Calculated properties

Within HSE12, K substituting for Sr (15-fold site) in Sr3Cu4Al2 (space group C2/m) (1 in 9) is found to have a DOS near EF (about ±0.4 eV) of 0.387 states/eV per atom.
Within DFT (PBEsol), neutral H in an interstitial position (Hᵢ) in filled beta-Mn-type Mo₃Ni₂N (24-atom supercell) is found to have a DOS near EF (about ±0.4 eV) of 0.570 states/eV per atom.
Y2HfN3 (space group P-3m1) was studied in r²SCAN+SOC, where its DOS near EF (about ±0.4 eV) equals 0.181 states/eV per atom.
Pt₈PdCu₂ (space group C2/m, no. 12) was studied in DFT (PBEsol), where its DOS near EF (about ±0.4 eV) equals 1.170 states/eV per atom, its Hill shear modulus equals 75.96 GPa, its E_VRH equals 207.6 GPa, its isotropic Poisson ratio (VRH) equals 0.367, its speed of sound (longitudinal, polycrystalline) equals 4.375 km/s and its polycrystalline transverse sound velocity equals 2.007 km/s.
A Cl substitutional on S (ClS) in Sc₄As₂SeS (space group P2/m, no. 10) (1-in-4 replacement) was studied in DFT (r2SCAN), where its DOS near EF (about ±0.4 eV) equals 0.429 states/eV per atom.
Within DFT (PBEsol), ScWCr4 (space group F-43m) is found to have a DOS near EF (about ±0.4 eV) of 0.738 states/eV per atom, a Hill shear modulus of 88.73 GPa, an E_VRH of 236.0 GPa, an elastic stiffness constant C11 of 336.0 GPa, an elastic stiffness constant C12 of 178.2 GPa and an elastic stiffness constant C44 of 95.95 GPa.
A neutral vacant Ge site (VGe) in La₃CoGa₃Ge₂ (space group P31m, no. 157) (27-atom supercell) was studied in hybrid DFT (HSE06), where its DOS near EF (about ±0.4 eV) equals 0.377 states/eV per atom, its electron spin polarization in an energy window around EF equals 6.62 %, its net spin magnetic moment per cell equals 4.171 Bohr magnetons and its maximum spin magnetic moment on a single atom equals 1.722 Bohr magnetons.
Within vdW-DF2, Mn substituting for Ni (site 1 of 4) in Ti4Ni4Ge3Si5 (space group Pm) (1 in 8) is found to have a DOS near EF (about ±0.4 eV) of 0.682 states/eV per atom.
Hf6N2O (space group P-31m) was studied in r²SCAN-L, where its DOS near EF (about ±0.4 eV) equals 0.629 states/eV per atom.
Neutral antisite Te on the Sn sublattice (TeSn) (site 2 of 2) in Sn₃Te₄ (space group R3̄m, no. 166) (28-atom supercell) was studied in r²SCAN+rVV10, where its DOS near EF (about ±0.4 eV) equals 0.453 states/eV per atom.
Within hybrid DFT (HSE06), a Cd substitutional on Ag (CdAg) (site 3 of 4) in Pd₃Ag₇ (space group P1̄, no. 2) (1-in-21 replacement) is found to have a DOS near EF (about ±0.4 eV) of 0.226 states/eV per atom.
Within HISS, ZrPd₁₄Au (space group P4/mmm, no. 123) is found to have a DOS near EF (about ±0.4 eV) of 0.715 states/eV per atom.
Within hybrid DFT (HSE06), Hf₄Ti₂SiGe₃ (space group Cm, no. 8) is found to have a DOS near EF (about ±0.4 eV) of 0.420 states/eV per atom and an energy of mixing ΔE_mix (reference states: Hf₂TiSi₂ and Hf₂TiGe₂, both in space group C2/m) of -15.05 meV atom⁻¹.
Within hybrid DFT (HSE06), a Pd substitutional on Rh (PdRh) in IrRhNi₂ (space group I4̄m2, no. 119) (1-in-9 replacement) is found to have a DOS near EF (about ±0.4 eV) of 0.792 states/eV per atom.
Within BEEF-vdW, NbWMo₂ (space group F4̄3m, no. 216) (remark: doubtful) is found to have a DOS near EF (about ±0.4 eV) of 0.523 states/eV per atom.
Ta₂CrFe₂Ru (space group C2/m, no. 12) was studied in DFT-LDA, where its DOS near EF (about ±0.4 eV) equals 1.235 states/eV per atom, its electron spin polarization in an energy window around EF equals -7.08 % and its maximum spin magnetic moment on a single atom equals 0.532 Bohr magnetons.